Computed values

Ni2In3 (P-3m1), -1.6% uniaxial strain along [11-20]; r2SCAN; lowest zone-center optical phonon frequency (negative if imaginary): 110.9 cm^-1